Calculated properties

* C3H9N3O3 in #2: r²SCAN+rVV10 elastic constant (C11) 37.2 GPa, elastic constant (C12) 30.2 GPa, elastic constant (C13) 4.6 GPa, elastic constant (C22) 39.1 GPa, elastic constant (C23) 3.3 GPa, elastic constant (C33) 18.7 GPa